Computed values

Calculations on a lattice Si atom given an initial recoil energy in Si in Fd-3m, cubic (primary knock-on atom with 4 bonds to Si, given 24.8 eV of kinetic energy along [0.29 0 -1], 44° from head-on with a bonded neighbor, aimed 1.4 Å wide of the Si atom 4.3 Å ahead, one 144-atom simulation at 0 K) with r²SCAN molecular dynamics (remark: may depend on the cell's size, as an interstitial ended nearer an image of its vacancy; from the last frame, without relaxing) yield a final N<sub>vac</sub>(Si) of 1, a residual misplaced atom count (interstitial, shifted or anti-site) of 2, a like-atom replacement count of 3 and a final displacement of the primary knock-on atom of 4.2 Å.